| Crystal | Space group | Method | Result | experimental value |
|---|---|---|---|---|
| tetragonal HgTa2O6 | P42/mnm | DFT-HSE06 | volume 12.7 A^3/atom | - |
| AgCd2GaS4 | I-42m | DFT-HSE06 | lattice constant a 5.840 Å; lattice parameter c 11.10 Å; density ρ 4.656 g/cc; average nearest-neighbor distance 2.391 Å | AgCd2GaS4 (orthorhombic): density 4.726 g/cm³ (X-ray density from lattice parameters) |